First-principles data

| compound | case | functional | remark | activation energy (Ea) relative to the adsorbed reactant state [eV] |
|---|---|---|---|---|
| reaction Rh(CH2CHCHCH2)(Cp)* → Rh(CH2CHCHCH)(Cp)* + H* on Rh(111) precovered with 12.7 H per nm² | 1.57 nm² cell | optB88-vdW//rev-vdW-DF2 | the same calculation in rev-vdW-DF2 missed its lab check on clean surfaces' barriers; an adsorbate's ring lies on the surface, and has nearly left its metal; an adsorbed state may be short-lived | 1.25 |